Mo2S2TeSe (Imm2) by PET-MAD-S 1.6 (machine-learned potential) -> elastic-constant Debye temperature TD 195.4 K
Ta2MoZnGa (Pmc21) by PET-OMAD-S (machine-learned potential) -> elastic-constant Debye temperature TD 368.2 K
Ru2O5 (C2/m) by DFT-PBEsol -> elastic-constant Debye temperature TD 452.3 K
Ra₄TeSH₄ (Cmmm) by DFT-r2SCAN -> elastic-constant Debye temperature TD 161.9 K
CrPdAgAu (Pmmm) by SevenNet-l3i5 (machine-learned potential) -> elastic-constant Debye temperature TD 235.1 K
SrHOBr (P6₃mc) by WC -> elastic-constant Debye temperature TD 231.7 K
Cs₂ZnSnTe₄ (I-42m) by DFT-PBEsol -> elastic-constant Debye temperature TD 128.0 K
TiRuTaVO8 (Imm2) by MACE-MPA-0 (machine-learned potential) -> elastic-constant Debye temperature TD 504.5 K
Zn₅SSe₃Te (R3m) by DFT-PBEsol -> elastic-constant Debye temperature TD 272.5 K
Ba₂Pt (R-3m) by DFT-PBEsol -> elastic-constant Debye temperature TD 102.5 K
CdSnWO₆ (P4₂nm) by DFT-PBEsol -> elastic-constant Debye temperature TD 421.2 K
ZrSbSe (Immm) by DFT-r2SCAN -> elastic-constant Debye temperature TD 315.0 K
In₂S (P2₁/m) by DFT-PBEsol -> elastic-constant Debye temperature TD 215.8 K
SrAgSbSe₃ (P2₁/m) by DFT-PBEsol -> elastic-constant Debye temperature TD 212.8 K
ordered MgS₀.₂Se₀.₈ (I-4) by DFT-PBEsol -> elastic-constant Debye temperature TD 257.2 K
Cd5ZnS4Te2 (Pmm2) by Stillinger-Weber (force field) -> elastic-constant Debye temperature TD 275.4 K